Computed values

Q: What does DFT-r2SCAN give for rhombohedral Cs2LiRh3F12 in No. 166?
A: The enthalpy of formation is -2.29 eV atom⁻¹.

Task: estimate the DFT-r2SCAN result for orthorhombic BaCo2S3 in No. 63.
Answer: principal component of the electric field gradient at the barium site 4.79 ×10²¹ V/m², barium electric field gradient (EFG) asymmetry parameter 0.38, unsigned quadrupole coupling constant (QCC) of Ba 27.3 MHz, highest ν_NQR(Ba) 14.0 MHz, principal component of the electric field gradient at the cobalt site -3.29 ×10²¹ V/m² and cobalt electric field gradient (EFG) asymmetry parameter 0.41

Q: What does r2SCAN+SOC give for K2Sc2ZrTe6 in C2/m?
A: The hole-band spin splitting is 0.00 meV, the k-linear spin-splitting coefficient of the valence band is 0.00 eV Å, the conduction-band spin splitting Δ_c is 0.00 meV and the conduction-band spin-splitting coefficient α is 0.00 eV Å.

Q: What does DFT-r2SCAN give for Mn2CuAl3 in P4/mmm?
A: The ρλ along the worst axis is 17.0 ×10⁻¹⁶ Ω m².

Q: What does DFT-r2SCAN give for trigonal LaGaGe2 in No. 164?
A: The volume-normalized absorption cross section of a small nanosphere in water (400–700 nm) is 12 μm²/μm³ and the volume-normalized absorption cross section of a small nanosphere in water (700–1350 nm) is 4.6 μm²/μm³.

Q: What does DFT-r2SCAN give for tetragonal Dy3Al2 in No. 136?
A: The volume per atom is 25.6 A^3/atom.

Task: estimate the DFT-r2SCAN result for tetragonal Sc4RhPt3 in No. 123 (remark: metallic, and in good metals electrons carry most of the heat).
Answer: Pugh's ratio B/G 3.75, compressional wave velocity 4.45 km/s, transverse wave speed c_T 1.97 km/s, average elastic wave velocity v_m 2.23 km/s, Debye temperature θ_D 256 K and minimum lattice thermal conductivity κ_min 0.69 W/m·K

Task: estimate the DFT-r2SCAN result for orthorhombic LaCu3 in No. 62.
Answer: second-order elastic constant C44 15.3 GPa, second-order elastic constant C55 21.8 GPa and second-order elastic constant C66 33.2 GPa